- Ru(PF$_{3}$)$_{3}$⁻ formation through loss of neutral PF$_{3}$ in DEA to gaseous Ru(PF$_{3}$)$_{4}$: PBE0-D3(BJ)//ωB97X-D3(BJ) (remark: not checked against measurements) thermochemical threshold energy at 0 K -0.62 eV
- bulk InAs (F-43m) in which 3.7% of the indium sites are occupied by magnesium (impurity density 6.6×10²⁰ cm⁻³), periodic array of neutral dopants, at the undoped r2SCAN+rVV10 lattice, no spin-orbit coupling: TASK on r²SCAN geometries (remark: not checked against measurements) band velocity relative to the undoped band's (corrected for the array's band folding, at the Fermi surface) 0.96, spectral weight kept by the unfolded band (at the Fermi surface) 98 %, share of the band on Mg (at the Fermi surface) 0.3 %, share of the band on the replaced atom before doping (at the Fermi surface) 0.9 %
- amorphous InGaZnO_x (In/Ga/Zn molar ratio 10/1/1), O atom (bonded to 4 In at 2.08 to 2.37 Å), defect-free, quenched sample 3: DFT-r2SCAN (remark: such values missed their lab check; a learned potential made the glass; the sign means little, as η is near 1) quadrupole coupling C_Q of ¹⁷O 2.70 MHz, field-gradient asymmetry η 0.90
- amorphous In-Zn-O with In:Zn = 5:1, nearest metal to an H on metal at interstitial H (charge -1): HSE06 ΔSCF on r²SCAN geometries (remark: not checked against measurements; a learned potential made the glass; some sites include a lasting rearrangement of the glass; most sites probably have a lower form) scatter (1σ) of the core-level In 3d binding-energy shift (over 7 sites where that is In) 0.38 eV
- fluorinated monoclinic HfO2(-111), with 18.3 F per nm², band of the Hf-F stretch of F bonded to three Hf (mixed with the skeletal bend at Hf bonded to five F and four O; skeletal bend at Hf bonded to four F and three O; 5 modes per cell), 1.3 nm² cell: DFT-PBEsol (remark: not checked against measurements; less sure, as it couples to atoms that were held) infrared intensity (per cell, field normal to the surface) 8.5 km/mol
- BaSnO$_{3}$ in its perovskite form, (111) film at -2% biaxial strain, space group C2/c, pseudocubic axes a ≤ b ≤ c, single domain at 0 K and fixed strain: DFT-PBEsol (remark: not checked against measurements; its symmetry isn't settled) mean static permittivity 19.1, static permittivity normal to the film 20.3, static permittivity along a 19.2, static permittivity along b 19.2, static permittivity along c 19.0
- dissociation of adsorbed C$_{2}$H$_{2}$ into adsorbed CHC and H on Ru(10$\bar{1}$1): harmonic transition-state theory on rev-vdW-DF2 (remark: this method missed its lab check on barriers) log10 of the forward rate constant in s⁻¹ (200 °C) 8.4, log10 of the forward rate constant in s⁻¹ (300 °C) 9.3, log10 of the forward rate constant in s⁻¹ (400 °C) 9.9, log10 of the backward rate constant in s⁻¹ (300 °C, per site at unit coverages) 5.8, log10 of the reaction probability per collision from the gas (300 °C) 0.0
- Mg-substituted Pbca ZrO$_{2}$ (antipolar orthorhombic), Mg/(all cations) = 3.12%, compensating O vacancy site fraction = 1.56%, clamped to the polar phase's (001) plane at 0% biaxial strain, in its own lowest orientation, one quasi-random Zr31MgO63 cell: r²SCAN+rVV10 volume per cation site 33.53 Å³, mean in-plane stress (positive if tensile) -1.0 GPa
- InGaZnO$_{4}$ in the amorphous phase, O atom (of those within 4 Å) whose 1s level changes most at an O vacancy (charge 0): r²SCAN ΔSCF (remark: not checked against measurements; a learned potential made the glass; some sites may ionize in a larger cell; some sites include a lasting rearrangement of the glass) core-level O 1s binding-energy shift (relative to its element's mean in the defect-free film, mean over the 6 sites where it's bonded to 2 In and 1 Ga) -0.38 eV, core-level O 1s binding-energy shift (relative to its element's mean in the defect-free film, mean over the 8 sites where it's bonded to 2 In, 1 Ga and 1 Zn) 0.24 eV, core-level O 1s binding-energy shift (relative to its element's mean in the defect-free film, mean over the 3 sites where it's bonded to 2 In and 2 Zn) -0.53 eV, core-level O 1s binding-energy shift (relative to its element's mean in the defect-free film, mean over the 3 sites where it's bonded to 3 In and 1 Ga) -0.33 eV, core-level O 1s binding-energy shift (relative to its element's mean in the defect-free film, mean over the 4 sites where it's bonded to 1 In and 2 Ga) -0.12 eV, core-level O 1s binding-energy shift (relative to its element's mean in the defect-free film, mean over the 7 sites where it's bonded to 1 In, 1 Ga and 1 Zn) -0.06 eV
- gas-phase reaction AsCl2(NEtMe) → AsCl2 + NEtMe: PBE0-D3(BJ) (remark: not checked against measurements) bond dissociation enthalpy at 298 K 239.1 kJ/mol, reaction entropy at 298 K and 1 bar 190 J/(mol K)
- gaseous tetracarbonylnickel (Ni(CO)4), C atom (bonded to O and Ni; one of 4 alike), isolated molecule: r²SCAN+rVV10 bond length C-O 1.14 Å, bond length C-Ni 1.79 Å
- orthorhombic Hf0.5Zr0.5O2(100) on amorphous SiO2, Zr atom (bonded to 6 O at 2.04 to 2.36 Å; 2.1 Å from the defect's centre; 6.3 Å into the orthorhombic Hf0.5Zr0.5O2 from the interface) at an O vacancy (charge 0; 5.7 Å into the orthorhombic Hf0.5Zr0.5O2 from the interface) in a stack: DFT-HSE06 (remark: one small model of the interface; the alloy is an ordered stand-in) intrinsic-atomic-orbital (IAO) charge of Zr (ground state) 1.34 e
- GaN (hexagonal, P63mc) with 2.78% Zn occupancy on the Ga site (1.2×10²¹ cm⁻³), periodic array of neutral dopants, at the undoped r2SCAN lattice, no spin-orbit coupling: DFT-r2SCAN (remark: not checked against measurements) Fermi level below the valence band edge (undoped host with as many holes in jellium) 0.159 eV
- cation-codoped polar orthorhombic ZrO$_{2}$ containing La (3.12% of cation sites) and Nb (3.12% of cation sites), stress-free, one quasi-random Zr30LaNbO64 cell: r²SCAN+rVV10 (remark: not checked against measurements) Hill bulk modulus 202 GPa, Hill shear modulus 104 GPa
- gas-phase dissociation tBuF → CH3CFCH3 + CH3, parent molecule: tert-butyl fluoride: B2GP-PLYP-D3(BJ)//ωB97X-D3(BJ) (remark: not checked against measurements) bond dissociation energy at 0 K 3.70 eV
- Sc$_{3}$OsC$_{4}$ in Immm, r2SCAN structure, axes a < b < c: LAK ballistic conductance per area (across the (111) plane) 0.445 ×10¹⁵ S/m²
- clean Ge(100)-p(2×2) with buckled dimers, Hf atom (in Cl3Hf; bonded to 3 Cl, and to 2 Ge of the surface) of the adsorbed product of the step HfCl4 → HfCl3* + Cl*, coverage 0.78 per nm²: r²SCAN ΔSCF on r²SCAN+rVV10 geometries (remark: its lab check passed, but had no case like this; its calibration, in a metal, may not carry over; the product may have lower forms; less sure, as electrons probably drifted into a level that the hole pulls down; less sure for a transition metal in a compound) core-level Hf 4f7/2 binding energy (from the vacuum level of the adsorbate-free surface, calibrated to one measured line) 21.41 eV
- the gas-phase dissociative electron attachment e⁻ + GaCl(NMe2)2 → Ga(NMe2)2 + Cl⁻: r²SCAN-D4//ωB97X-D3(BJ) (remark: not checked against measurements) thermochemical threshold energy at 0 K 0.88 eV
- Ta2N in P-3m1, randomly placed Si atoms on Ta sites, 3.0 per 100 lattice sites, or 5% of the Ta sites, atoms at rest, averaged over directions: LDA + Kubo-Greenwood on PBEsol geometries (remark: not checked against measurements; many defects may have changed form on relaxing) residual resistivity 38.6 μΩ cm, residual resistivity per defect concentration 13 μΩ cm per % of sites
- isolated system of one neutral copper atom and one neutral cesium atom, lowest electronic state found, relative to the separate atoms: scalar-relativistic ωB97M-V (remark: not checked against measurements) interaction energy (2.4 Å apart) -0.855 eV
- HfO$_{2}$-on-silicon system with (001) substrate orientation, Si dangling bond (backed by three Si) with added Cl (charge 0; 0.3 Å into the amorphous HfO2 from the interface; nearest its centre are Cl at 1.0 Å, Si at 1.0 Å and Si at 2.6 Å) in a stack: PBEsol on HSE06 geometries (remark: atoms' shifts narrowly missed their lab check; one small model of the interface) initial-state O 1s binding-energy shift caused by the defect (one atom 3.5 Å from the defect's centre) -0.07 eV, initial-state O 1s binding-energy shift caused by the defect (one atom 3.8 Å from the defect's centre) -0.02 eV, initial-state Si 2p binding-energy shift caused by the defect (one atom 3.9 Å from the defect's centre) -0.02 eV, initial-state Hf 4f binding-energy shift caused by the defect (one atom 3.9 Å from the defect's centre) 0.00 eV, initial-state O 1s binding-energy shift caused by the defect (one atom 3.9 Å from the defect's centre) -0.01 eV, initial-state Si 2p binding-energy shift caused by the defect (one atom 4.1 Å from the defect's centre) 0.02 eV
- hydroxylated α-Al2O3(0001), with 15.3 bridging OH per nm², after replacing 10.2 OH per nm² by Cl, reaction OH(surface) + HCl(g) → Cl(surface) + H2O(g), 1.37 nm² cell: RPBE//r²SCAN+rVV10 (remark: not checked against measurements; a rebuilt layer, which a real surface needn't reach) mean reaction energy (from zero up to this coverage) 0.05 eV, mean reaction energy (from 5.1 per nm² up to this coverage) 0.08 eV
- beta-Ga$_{2}$O$_{3}$ in C2/m, sulfur-vacancy pair (S$_{\mathrm{O}}$–Vac$_{\mathrm{O}}$), in the lowest form on its migration path: DFT-r2SCAN (remark: not checked against measurements) relaxation volume (charge +2, Fermi level at the valence band top) 15.2 Å³, relaxation volume (charge +2, Fermi level at the conduction band bottom) 29.7 Å³
- the reaction SiH4* → SiH3* + H* on Mo(110) precovered with 10.7 O per nm², 1.12 nm² cell: harmonic transition-state theory on RPBE//rev-vdW-DF2 (remark: the layer rearranges into a lower form than its reference; the layer rearranges into a higher form than its reference, and a lower one may exist; an adsorbed state may be short-lived; the layer has a lower arrangement that the search missed) log10 of the backward rate constant in s⁻¹ (300 °C, per site at unit coverages) -0.1
- diamond cubic Si in Fd-3m, interstitial Os, charge -1, spin 1/2, about D2d symmetry, nucleus: Si with 4 Si at 2.35 to 2.36 Å, 5.95 Å from the atom with the most spin, mean of 8 alike: PBEsol on HSE06 geometries (remark: the isotropic part lacks core polarization) isotropic ²⁹Si hyperfine coupling a -8.31 MHz, axial ²⁹Si hyperfine coupling b (A∥ = a + 2b) -0.64 MHz
- second transition state in the aqueous cleavage of the Ge-Cl bond of Ge(OH)3-Cl by F⁻, 3 further explicit waters, etchant at 1 mol/L, associative path; at this point: Ge-Cl breaks: B3LYP-D4/C-PCM Ge-Cl distance (bond to the leaving group) 2.923 Å, magnitude of the imaginary frequency 66 cm-1
- amorphous InGaZnO_x (In/Ga/Zn molar ratio 4/1/1), O atom (neighbours Ga at 1.88 Å (which has 4 O), In at 2.22 Å (6 O), Zn at 2.28 Å (5 O), In at 2.35 Å (6 O)), defect-free, quenched sample 3: HSE06 ΔSCF on r²SCAN geometries (remark: not checked against measurements; a learned potential made the glass) core-level O 1s binding-energy shift (relative to its element's mean in the defect-free film) 0.02 eV
- gaseous Hf(OH)3, name: trihydroxohafnium: binary-encounter-Bethe (BEB) theory on Hartree-Fock orbitals with an ωB97M-V threshold (remark: not checked against measurements; Hartree-Fock's electronic state may differ from DFT's) electron-impact ionization rate coefficient (Maxwellian electrons, kT = 2 eV) 8e-16 m³/s, electron-impact ionization rate coefficient (Maxwellian electrons, kT = 3 eV) 3.7e-15 m³/s, electron-impact ionization rate coefficient (Maxwellian electrons, kT = 5 eV) 1.6e-14 m³/s, electron-impact ionization rate coefficient (Maxwellian electrons, kT = 10 eV) 7e-14 m³/s
- clean (101) facet of anatase-phase TiO$_{2}$, ordered monolayer of the carboxylic acid C12H24O2 (R-COOH → RCOO* + H*, R = undecyl, H* on a surface anion), 2.58 molecules per nm², 1 per cell: BEEF-vdW on rev-vdW-DF2 geometries (remark: this kind of calculation missed its lab check; such changes were mostly too negative) change in work function on coating (the step in the vacuum level, with no band bending) -1.35 eV
- reaction Ti(CH3NCH2)(N(CH3)2)* → Ti(N(CH3)2)* + CH3NCH2* on Si-terminated C49-TiSi2(021) (axes a < c < b): RPBE//rev-vdW-DF2 activation barrier from the adsorbed reactant 0.89 eV
- GaSb, silicon dopant on a gallium site (Si$_{\mathrm{Ga}}$), charge +1, no free-carrier scattering, 1e20 defects/cm³: PBEsol (partly with r²SCAN force constants) + T-matrix and Boltzmann transport (remark: the same calculation in r2SCAN missed its lab check on dopants that give free carriers; the defect's scattering is probably a little low; the host's gap nearly or wholly closes in this functional) mean phonon-defect scattering rate (0.5 THz) 0.013 ns⁻¹, mean phonon-defect scattering rate (1 THz) 0.35 ns⁻¹, mean phonon-defect scattering rate (1.5 THz) 11 ns⁻¹, mean phonon-defect scattering rate (2 THz) 28 ns⁻¹, mean phonon-defect scattering rate (3 THz) 0.48 ns⁻¹
- AlN, germanium-vacancy pair (Ge$_{\mathrm{Al}}$–Vac$_{\mathrm{N}}$), charge 0, atom: N with 3 Al at 1.88 to 1.89 Å and 1 Ge at 1.97 Å, 2.0 Å from the defect: DFT-r2SCAN (remark: the vacancy's electrons may be shared out unevenly) Bader charge of N (ground state) -2.18 e, change in the Bader charge of N (from the perfect crystal) 0.23 e